With r²SCAN+U, we obtain for NiIr3O6 (space group P2/m) a mean atomic volume of 11.0 Å^3/atom.
Calculations on TiCo3Zn2 (space group Cmmm) with DFT-r2SCAN yield a mean atomic volume of 12.2 Å^3/atom.
Calculations on CrOF (space group Cmcm) with r²SCAN+U+rVV10 yield a mean atomic volume of 12.6 Å^3/atom.
Calculations on Ca2PdZn6 (space group P-3m1) with DFT-r2SCAN yield a mean atomic volume of 18.1 Å^3/atom.
Calculations on La2CuAl (space group P21/m) with DFT-r2SCAN yield a mean atomic volume of 26.9 Å^3/atom.
With DFT-r2SCAN, we obtain for LiCaNp2O8 (space group C2/m) a mean atomic volume of 13.7 Å^3/atom.
Calculations on Sr2TlN (space group Cmcm) with r²SCAN+rVV10 yield a mean atomic volume of 25.7 Å^3/atom.
Calculations on NaHgGaF6 (space group P-31c) with DFT-r2SCAN yield a mean atomic volume of 13.7 Å^3/atom.
With DFT-r2SCAN, we obtain for Ca3Au9Sb2 (space group Immm) a mean atomic volume of 22.0 Å^3/atom.
Calculations on BaLaAuO3 (space group Cmcm) with DFT-r2SCAN yield a mean atomic volume of 20.4 Å^3/atom.
With DFT-r2SCAN, we obtain for La3Ir2Sn4 (space group C2/m) a mean atomic volume of 26.2 Å^3/atom.
With r²SCAN+U+rVV10, we obtain for CsTl2CrCl6 (space group P21/c) a mean atomic volume of 29.4 Å^3/atom.